DFT results

Task: estimate the r²SCAN+rVV10 result for the etch step (*O)3SiF + H2S(g) → (*O)2SiF(SH) + *OH (H2S breaking the Si-O back bond) on amorphous SiO$_2$ surface with a coverage of 4.1 OH/nm² (at the silicon atom that originally has one 1.58 Å Si-F bond and 1.60, 1.61 and 1.63 Å Si-O bonds, losing the 1.63 Å bond, 1.45 nm² per cell) (remark: one patch of a glass that a learned potential made; one site of one small amorphous model; the reference surface relaxed to a lower form; the surface is metastable, as it has a lower form).
Answer: Si-S distance at the transition state (a bond that the reaction forms) 2.36 Å, O-H distance at the transition state (a bond that the reaction forms) 1.14 Å, scissile S–H bond length in the transition structure 1.72 angstrom, scissile Si–O bond length in the transition structure 1.84 angstrom and lower bound on the imaginary frequency of the transition state 630 cm^-1